Calculated properties

Crystal	Case	Functional	Remark	Result
clean Si-Co-Si trilayer-terminated CoSi₂(111)	surface Si atom (bonded to 3 Co and 2 Si, and to Cl of the adsorbate; level with the adsorbate-free surface's top heavy atom; one of 2 alike) beside intact adsorbed MoCl5, coverage = 0.91/nm2	r²SCAN ΔSCF on r²SCAN+rVV10 geometries	its lab check passed, but had no case like this; at best metastable, as a reacted form is lower	EB(Si 2p3/2) (EF = 0, calibrated to one experimental line) 99.15 eV; ΔBE(Si 2p3/2) vs. the substrate peak -0.24 eV; ΔBE_initial(Si 2p3/2) vs. substrate peak 0.04 eV; Si 2p3/2 core-level shift from the substrate line (final-state part only) -0.28 eV
Si(100)-(2×1):H with H–Si–Si–H dimers	surface Si atom (bonded to 3 Si, and to Ni of the adsorbate; 0.1 Å below the adsorbate-free surface's top heavy atom) beside the adsorbed product of the step Si-H* + Ni(acac)2 → Si-Ni(acac)* + Hacac, coverage = 0.85/nm2	HSE06 ΔSCF on r²SCAN+rVV10 geometries	its lab check passed, but had no case like this; the product may have lower forms	EB(Si 2p3/2) (adsorbate-free surface E_vac = 0, calibrated to one experimental line) 103.85 eV; ΔBE(Si 2p3/2) vs. the substrate peak -0.06 eV
(101)-oriented α-cristobalite SiO₂ with a single-silanol surface concentration of 4.9 × 10¹⁴ cm⁻²	Si atom (in C3H9O5Si; bonded to 3 O, and to O of the surface) of the adsorbed product of the step O-SiMe(OMe)2* + O3 → O-Si(OMe)2(OOOMe)* (earlier: SiMe(OMe)3 binds at O-H and loses OMe as MeOH), coverage = 0.61/nm2	HSE06 ΔSCF on r²SCAN+rVV10 geometries	its lab check passed, but had no case like this; the product may have lower forms	EB(Si 2p3/2) (adsorbate-free surface E_vac = 0, calibrated to one experimental line) 108.67 eV; ΔBE(Si 2p3/2) vs. the substrate peak -0.02 eV
Cu(100) (clean surface)	Si atom (in Cl3Si; bonded to 3 Cl, and to Cu of the surface) of reacted SiCl4 (split into Cl3Si (on Cu) and Cl (on Cu)), coverage = 0.99/nm2	PBEsol ΔSCF on r²SCAN+rVV10 geometries	its lab check passed, but had no case like this; other products may be lower	EB(Si 2p3/2) (EF = 0, calibrated to one experimental line) 101.51 eV
Si₀.₅Ge₀.₅(100)(2×1) surface with one chlorine atom bonded to each end of every dimer	Si atom (in C6H16NSi; bonded to 2 H and N, and to Cl of the surface) of reacted SiH3(NiPr2) (split into C6H16ClNSi (with Cl from the slab, with no bond to the surface) and H (on Ge)), coverage = 0.82/nm2	PBEsol ΔSCF on r²SCAN+rVV10 geometries	its lab check passed, but had no case like this; one random arrangement of the alloy; other products may be lower	EB(Si 2p3/2) (adsorbate-free surface E_vac = 0, calibrated to one experimental line) 106.26 eV; ΔBE(Si 2p3/2) vs. the substrate peak 0.89 eV
clean (001) face of TiSi₂ in the C54 structure	surface Si atom (bonded to 2 Si and 4 Ti, and to P of the adsorbate; 0.1 Å below the adsorbate-free surface's top heavy atom; one of 2 alike) beside reacted PCl3 (split into P (on Si and Ti) and 3 × Cl (on Ti)), coverage = 0.64/nm2	RPBE ΔSCF on r²SCAN+rVV10 geometries	its lab check passed, but had no case like this; the thin slab distorts; the surface is metastable, as it has a lower form; other products may be lower	EB(Si 2p3/2) (EF = 0, calibrated to one experimental line) 99.42 eV; ΔBE(Si 2p3/2) vs. the substrate peak 0.34 eV
NiSi(010) (clean surface, Pnma indexing, b = shortest axis)	surface Si atom (bonded to 4 Ni and Si, and to Zn of the adsorbate; 0.1 Å below the adsorbate-free surface's top heavy atom) beside intact adsorbed ZnEt2, coverage = 0.44/nm2	r²SCAN ΔSCF on r²SCAN+rVV10 geometries	its lab check passed, but had no case like this; the thin slab distorts; the surface is metastable, as it has a lower form; at best metastable, as a reacted form is lower	EB(Si 2p3/2) (EF = 0, calibrated to one experimental line) 99.27 eV; ΔBE(Si 2p3/2) vs. the substrate peak -0.30 eV; ΔBE_initial(Si 2p3/2) vs. substrate peak -0.06 eV; Si 2p3/2 core-level shift from the substrate line (final-state part only) -0.24 eV
bare (010) β-Ga₂O₃	Si atom (in Cl2Si; bonded to 2 Cl, and to 2 O of the surface) of reacted SiCl4 (split into Cl2Si (on O) and 2 × Cl (on Ga)), coverage = 0.73/nm2	HSE06 ΔSCF on r²SCAN+rVV10 geometries	its lab check passed, but had no case like this; the surface is metastable, as it has a lower form; other products may be lower	EB(Si 2p3/2) (adsorbate-free surface E_vac = 0, calibrated to one experimental line) 108.78 eV